First-principles data

Within PBEsol+SOC, Mn2PuSi2(100) surface (space group I4/mmm, #139) (slab thickness = 5.7 Å) (remark: doubtful: the run may have ended in a false, metastable or unconverged electronic or spin state) is found to have a density of states within about 0.2 eV of the Fermi level of 1.760 states/eV per atom.